{"formula": "InAl5Te3Se3", "case": "two-dimensional structure, biaxially strained in plane by +1%", "xc": "DFT-r2SCAN", "remark": "doubtful", "electron affinity [eV]": 3.6}
{"formula": "InBiSe3", "case": "two-dimensional structure", "xc": "PBE+rVV10L", "remark": "doubtful", "electron affinity [eV]": 4.7}
{"formula": "PtZrSe2Te2", "case": "two-dimensional structure", "xc": "WC", "remark": "doubtful", "electron affinity [eV]": 4.6}
{"formula": "WTe2", "case": "sheet, -0.5% biaxial strain in its plane", "xc": "HSEsol", "remark": "doubtful: the step to a band edge, which was taken from another method's bands, may not hold here", "electron affinity [eV]": 3.3}
{"formula": "ZnCdCl4", "case": "two-dimensional structure", "xc": "DFT-PBEsol", "electron affinity [eV]": 3.6}
{"formula": "BiCdSbTe4", "case": "two-dimensional structure", "xc": "rSCAN", "electron affinity [eV]": 4.5}
{"formula": "GaTe", "case": "two-dimensional structure, with the lattice vectors of GaSe", "xc": "DFT (LDA)", "electron affinity [eV]": 3.7}
{"formula": "GaInSe3", "case": "two-dimensional structure, in-plane uniaxial ε = +1%, ⊥ shortest lattice translation", "xc": "DFT (LDA)", "remark": "doubtful", "electron affinity [eV]": 6.1}
{"formula": "WSeTe", "case": "two-dimensional structure", "xc": "PBEsol+SOC", "electron affinity [eV]": 3.7}
{"formula": "SnCdCl6", "case": "two-dimensional structure", "xc": "SCAN", "electron affinity [eV]": 5.0}
{"formula": "InOCl", "case": "two-dimensional structure", "xc": "optB86b-vdW", "electron affinity [eV]": 5.0}
{"formula": "Y2OSe2", "case": "two-dimensional structure, with the lattice vectors of Bi2OSe2", "xc": "DFT-PBEsol", "electron affinity [eV]": 4.4}
{"formula": "Al2TeSe", "case": "two-dimensional structure, biaxially strained in plane by +1%", "xc": "PBE0@PBE", "remark": "doubtful", "electron affinity [eV]": 3.1}
{"formula": "MoWSe4", "case": "two-dimensional structure, biaxially strained in plane by +2%", "xc": "WC", "electron affinity [eV]": 4.0}
{"formula": "ZrSSe", "case": "two-dimensional structure", "xc": "optB88-vdW", "remark": "doubtful", "electron affinity [eV]": 5.4}
{"formula": "Bi5SbTe9", "case": "two-dimensional structure, biaxially strained in plane by +0.5%", "xc": "HSEsol", "electron affinity [eV]": 4.5}
{"formula": "PbMgO2", "case": "sheet", "xc": "DFT-PBE", "electron affinity [eV]": 2.0}
{"formula": "ZnSn2O3", "case": "two-dimensional structure, biaxially strained in plane by +4%", "xc": "DFT-PBEsol", "electron affinity [eV]": 2.9}
{"formula": "BiSbS3", "case": "two-dimensional structure", "xc": "DFT-PBE", "remark": "doubtful", "electron affinity [eV]": 5.3}
{"formula": "W3Se5S", "case": "two-dimensional structure, biaxially strained in plane by +0.5%", "xc": "HSE06@PBE", "remark": "doubtful", "electron affinity [eV]": 3.1}
{"formula": "BiSbI6", "case": "two-dimensional structure", "xc": "DFT-PBE", "electron affinity [eV]": 4.0}
{"formula": "In2SeS", "case": "two-dimensional structure, biaxially strained in plane by +1.2%", "xc": "DFT-PBEsol", "remark": "doubtful", "electron affinity [eV]": 4.7}
{"formula": "MoO2", "case": "two-dimensional structure, biaxially strained in plane by +4%", "xc": "DFT-PBEsol", "electron affinity [eV]": 6.1}
{"formula": "W2S3Se", "case": "two-dimensional structure", "xc": "DFT (LDA)", "remark": "doubtful", "electron affinity [eV]": 3.9}
{"formula": "Bi4Te3Se3", "case": "two-dimensional structure", "xc": "DFT-PBEsol", "electron affinity [eV]": 4.9}
{"formula": "ZrSeTe", "case": "sheet", "xc": "PW91", "remark": "doubtful", "electron affinity [eV]": 5.3}
{"formula": "As4S3Se3", "case": "sheet, +2% biaxial strain in its plane", "xc": "HSE06@PBE", "remark": "doubtful", "electron affinity [eV]": 4.4}
{"formula": "MoWO6", "case": "two-dimensional structure, uniaxial strain of +2.4% parallel to the shortest primitive vector", "xc": "HSE06@PBE", "remark": "doubtful", "electron affinity [eV]": 6.6}
{"formula": "Ni2CoCl6", "case": "two-dimensional structure", "xc": "vdW-DF2", "electron affinity [eV]": 6.2}
{"formula": "MoTe2", "case": "two-dimensional structure", "xc": "DFT-PBE", "electron affinity [eV]": 3.8}
{"formula": "TiS2", "case": "two-dimensional structure", "xc": "rSCAN", "electron affinity [eV]": 5.8}
{"formula": "AgBP2S6", "case": "two-dimensional structure, biaxially strained in plane by +1.5%", "xc": "r2SCAN+rVV10", "electron affinity [eV]": 4.5}